DFT results

r2SCAN+rVV10 predicts that a surface Ir atom (bonded to 9 Ir, and to F of the adsorbate; level with the adsorbate-free surface's top heavy atom; one of 2 alike) beside reacted XeF2 (split into Xe (on Ir) and 2 × F (on Ir)) on clean Ir(111) surface (adsorbed at a surface density of 0.98 × 10¹⁴ per cm²) (remark: other products may be lower) has a shortest bond length Ir-Ir of 2.67 Å, a longest bond length Ir-Ir of 2.77 Å and a bond length Ir-F (to the adsorbate) of 1.94 Å.